## corundum (alumina), substitutional Ag impurity at the Al site, charge -1, spin 1/2, about C1 symmetry, nucleus: Al with 6 O at 1.82 to 2.01 Å, 2.83 Å from the atom with the most spin
DFT-HSE06 results
quadrupole coupling eQVzz/h of ²⁷Al: 1.99 MHz
field-gradient asymmetry η: 0.83
net spin on the atom (in its Voronoi cell): -0.002 electrons
net s spin on the atom (in its PAW sphere): -0.001 electrons
net p spin on the atom (in its PAW sphere): -0.001 electrons
net d spin on the atom (in its PAW sphere): -0.001 electrons

## amorphous In-Ga-Zn-O (In:Ga:Zn = 1:2:1), O atom (bonded to 1 In, 1 Ga and 1 Zn at 1.85 to 2.21 Å), defect-free, quenched sample 7
LAK on r²SCAN geometries results
remark: such values missed their lab check; a learned potential made the glass
quadrupole coupling C_Q of ¹⁷O: 4.82 MHz

## an N vacancy with added H near the interface of SiO2 on the polar faces of GaN, 1.3 Å into the GaN from interface 1, the Ga face, (0001), of GaN against SiO2
DFT-r2SCAN results
remark: one site in one model; the defect moves or rebonds away from this site; includes a wider rearrangement of the stack; an unsure charge correction; the passivant doesn't stay bonded at the defect; its depth differs with its charge; not checked against measurements
binding energy (positive if bound) relative to interstitial H 4.8 Å into the GaN (Fermi level at the VBM of GaN): 0.18 eV

## Sn at the Σ5 (310)[001] symmetric tilt grain boundary in fcc Ir, 1.07 solute atoms per nm²
DFT-PBEsol results
remark: the same calculation in r2SCAN missed its lab check
segregation energy from its most stable site in bulk Ir (negative if bound) (most stable site): -1.25 eV